{"formula": "indium bismuthide", "sg": "No. 187", "xc": "LDA", "computed band gap Eg [eV]": 0.00}
{"formula": "(112̄0)-oriented Ti₂Ge surface", "sg": "No. 194", "case": "thickness t = 13.4 Å", "xc": "HSE06", "WF [eV]": 4.28}
{"formula": "Ca2Rh3PtSn4", "sg": "P-4m2", "case": "neutral Rh vacancy (5-fold site), 30-atom cell, from the pure elements", "xc": "MACE-MPA-0 (machine-learned potential)", "remark": "doubtful: it relaxed to a cell whose proportions differ from the given one's by over 8%", "energy of formation [eV]": 1.01}
{"formula": "ordered Mg₀.₆Cd₀.₂Hg₀.₂Se₀.₂Te₀.₈", "sg": "No. 1", "xc": "PBEsol", "me* [m_e]": 0.12}
{"formula": "(110)-oriented ScSbSe surface", "sg": "No. 129", "case": "thickness t = 5.4 Å", "xc": "HISS", "remark": "doubtful", "WF [eV]": 3.30}
{"formula": "(001)-oriented InMgBr₃ surface", "sg": "No. 62", "case": "thickness t = 15.1 Å", "xc": "r2SCAN", "electron affinity [eV]": 3.61}
{"formula": "RuV₁₅", "sg": "No. 221", "case": "neutral Cᵢ, 32-atom simulation cell, Ru-rich chemical potentials", "xc": "LDA", "remark": "doubtful: it includes the strain energy of another functional's geometry", "energy of formation [eV]": -1.07}
{"formula": "(110)-oriented L21 Mn₂TiGe surface", "case": "thickness t = 8.2 Å", "xc": "r2SCAN", "remark": "doubtful", "net spin moment [Bohr magnetons per atom]": 0.96}
{"formula": "AgRbF₃", "sg": "No. 140", "case": "O_F (site 2 of 2), x_O = 16.7%", "xc": "r2SCAN+rVV10", "electronic density of states near the Fermi level (within about 0.4 eV) [states/eV per atom]": 0.320}
{"formula": "In₇As₂Sb₅", "sg": "No. 1", "case": "neutral As_Sb (site 3 of 5), 42-site supercell", "xc": "HSE12s", "remark": "doubtful: the step to a band edge, which was taken from another method's bands, may not hold here", "computed gap between the highest occupied and lowest unoccupied levels [eV]": 0.114}
{"formula": "(112̄0)-oriented BiCo₂O₆ surface", "sg": "No. 162", "case": "thickness t = 7.3 Å", "xc": "r2SCAN", "net spin moment [Bohr magnetons per atom]": 0.56}
{"formula": "ordered Hg₀.₄Zn₀.₆S₀.₆Se₀.₄", "sg": "No. 160", "case": "I_Se (site 1 of 2), 1/8 substitution", "xc": "HSE06", "computed widest band gap in the vicinity of the Fermi level [eV]": 0.527, "computed gap between the highest occupied and lowest unoccupied levels [eV]": 0.000}
{"formula": "Cu₂ScCaGe₂", "sg": "No. 164", "case": "neutral V_Sc, 24-site supercell", "xc": "HSE06", "electronic density of states near the Fermi level (within about 0.4 eV) [states/eV per atom]": 0.273}
{"formula": "Ta₂Mn₂O₇", "sg": "No. 12", "xc": "MVS", "remark": "not the ground state", "me* [m_e]": 1.84}
{"formula": "La6In2Sb", "case": "(10-10) film, about 8 Å thick (on the ordered crystal's own axes)", "xc": "r2SCAN", "WF [eV]": 3.09}
{"formula": "Mg2SnSiAs4", "sg": "I-4", "case": "(100) surface, 12.0 Å film", "xc": "r2SCAN", "electron affinity [eV]": 3.77}